DFT results

- Hg2SiS4 (I-42m, No. 121): r2SCAN meta-GGA cell length a 5.918 Å, lattice parameter c 9.926 Å, crystallographic density D_x 5.325 g/cm³, avg. NN distance r_NN 2.256 Å
- Ba3La4O9 (R3): DFT (PBEsol) Hill-averaged shear modulus G_H 31.07 GPa, aggregate Young's modulus Y (VRH) 84.13 GPa, c11 148.0 GPa, c12 83.90 GPa, c13 61.31 GPa, c33 154.7 GPa